## Ga2AlSb3 (P6_3mc, No. 186), neutral V_Al, supercell size: 36 atoms
r2SCAN+D3(BJ)-ATM results
calculated gap between the highest occupied and lowest unoccupied levels: 0.000 eV

## HfSnSSe3 (P3m1, No. 156), Cl_S (next to 3 Sn), site fraction 1/6
rVV10 results
calculated gap between the highest occupied and lowest unoccupied levels: 0.000 eV

## Hf2MoO6 (C2/m, No. 12)
GGA-PBEsol results
remark: doubtful
calculated gap between the highest occupied and lowest unoccupied levels: 0.031 eV

## B5P3AsSb (R3m), S substituting for P (site 3 of 3), 1 in 12
SCAN+rVV10 results
calculated gap between the highest occupied and lowest unoccupied levels: 0.000 eV

## CdHg3Te4 (Pmn2_1, No. 31), Sb_Te (site 2 of 3), site fraction 1/16
GGA-PBEsol results
calculated gap between the highest occupied and lowest unoccupied levels: 0.000 eV

## Sn4Ge5Si7 (P3m1)
WC results
calculated gap between the highest occupied and lowest unoccupied levels: 0.000 eV

## Bi2InSb3Te9 (P3m1), Ge substituting for Bi (site 1 of 2), 1 in 6
rVV10 results
calculated gap between the highest occupied and lowest unoccupied levels: 0.000 eV

## Ga3As2Sb (P-4m2), neutral Ga vacancy (site 2 of 3), 24-atom cell
GGA-PBEsol results
calculated gap between the highest occupied and lowest unoccupied levels: 0.000 eV

## In4Ga3Sb7 (R3, No. 146), neutral V_Ga, supercell size: 28 atoms
DFT-LDA results
calculated gap between the highest occupied and lowest unoccupied levels: 0.000 eV

## CaCo2P2 (P3221), Ru substituting for Co (site 2 of 2), 1 in 12
r²SCAN results
calculated gap between the highest occupied and lowest unoccupied levels: 0.000 eV

## BaCuSi2P3 (P21/m), Al substituting for Si, 1 in 8
GGA-PBEsol results
calculated gap between the highest occupied and lowest unoccupied levels: 0.000 eV
calculated largest eigenvalue gap in the neighborhood of the Fermi level: 0.269 eV

## K3NO3 (I4cm), Cl substituting for O (6-fold site), 1 in 12
HSE results
calculated gap between the highest occupied and lowest unoccupied levels: 0.000 eV
total spin magnetic moment of the cell: 1 μ_B
largest local spin magnetic moment μ_spin: 0.242 μ_B

## In4Ga3PAs6 (P1, No. 1), neutral As_i, supercell size: 28 atoms
HSE results
remark: doubtful: a missing or small moment may come from starting with too little spin, or none
calculated gap between the highest occupied and lowest unoccupied levels: 0.000 eV
total spin magnetic moment of the cell: 0.000 μ_B
largest local spin magnetic moment μ_spin: 0.000 μ_B

## Cd3InAlO6 (R3m, No. 160), neutral V_Cd (site 3 of 3), supercell size: 33 atoms
PBE0-1/3 results
calculated gap between the highest occupied and lowest unoccupied levels: 1.229 eV
total spin magnetic moment of the cell: 2 μ_B
largest local spin magnetic moment μ_spin: 0.629 μ_B

## SrGaP (Pnma, No. 62), Te_P, site fraction 1/8
WC results
calculated gap between the highest occupied and lowest unoccupied levels: 0.000 eV

## InCrS3, Sb_S (next to 1 Cr and 2 In) in a sheet, site fraction 1/12
HSEsol results
remark: doubtful: the moment doesn't fit the electron count, so bands are partly filled on this k-mesh
calculated gap between the highest occupied and lowest unoccupied levels: 0.000 eV
total spin magnetic moment of the cell: 12 μ_B
largest local spin magnetic moment μ_spin: 3.285 μ_B

## CdGePAs (C2, No. 5), Sb_Ge, site fraction 1/10
WC results
calculated gap between the highest occupied and lowest unoccupied levels: 0.000 eV

## fischesserite (Ag3AuSe2)
optB88-vdW results
calculated gap between the highest occupied and lowest unoccupied levels: 0.049 eV

## CaInVF6 (P312, No. 149)
HLE17 results
calculated gap between the highest occupied and lowest unoccupied levels: 1.236 eV

## CdTe (cadmium(II) telluride), Sn_Te, site fraction 1/16
DFT-LDA results
calculated gap between the highest occupied and lowest unoccupied levels: 0.000 eV

## Sr2TeBr2 (R-3m, No. 166), neutral Te_Br, supercell size: 35 atoms
ωB97X results
calculated gap between the highest occupied and lowest unoccupied levels: 5.415 eV
total spin magnetic moment of the cell: 1 μ_B
largest local spin magnetic moment μ_spin: 0.559 μ_B

## BaAgO2 (P4/mmm, No. 123)
HSE results
calculated gap between the highest occupied and lowest unoccupied levels: 0.000 eV

## Ta3Nb5P8 (P1, No. 1)
optB88-vdW results
calculated gap between the highest occupied and lowest unoccupied levels: 0.000 eV

## Ru3Te8 (R-3, No. 148), neutral V_Ru, supercell size: 33 atoms
r²SCAN results
calculated gap between the highest occupied and lowest unoccupied levels: 0.000 eV

## In4P2AsSb (P-4m2, No. 115), Sn_Sb, site fraction 1/4
r2SCAN+rVV10 results
calculated gap between the highest occupied and lowest unoccupied levels: 0.000 eV

## As4Se3 (R-3m), Te substituting for As (3-fold site), 1 in 16
HSE06+D3(BJ) results
calculated gap between the highest occupied and lowest unoccupied levels: 0.000 eV

## rock-salt stannous telluride, Ru_Sn, site fraction 1/16
HSE results
calculated gap between the highest occupied and lowest unoccupied levels: 0.134 eV

## Ga3AlAs2Sb2 (P1), Si substituting for Ga (site 2 of 3), 1 in 12
HSE results
calculated gap between the highest occupied and lowest unoccupied levels: 0.000 eV

## andalusite (Al2SiO5), Ni_Al (6-fold site), site fraction 1/8
PBEsol+SOC results
calculated gap between the highest occupied and lowest unoccupied levels: 0.936 eV

## Hg3ZnTe4 (Amm2, No. 38), As_Te (next to 3 Hg and 1 Zn), 12.5% As-doped
r2SCAN+D3(BJ)-ATM results
calculated gap between the highest occupied and lowest unoccupied levels: 0.000 eV

## Li2PbGeCl6 (R3, No. 146), Ni_Li (site 1 of 2), site fraction 1/6
HSE results
calculated gap between the highest occupied and lowest unoccupied levels: 2.029 eV
total spin magnetic moment of the cell: 1 μ_B
largest local spin magnetic moment μ_spin: 0.956 μ_B

## Sc4S5Se (C2/m, No. 12)
WC+SOC results
calculated gap between the highest occupied and lowest unoccupied levels: 0.000 eV